Calculated properties

[r2SCAN] ordered Sn₀.₇₅Ge₀.₂₅O₂ (space group Pmmm), -0.5% biaxial strain parallel to (010): maximum first-shell bond length around oxygen = 2.107 Å, strain along the (010) plane normal = 0.209 %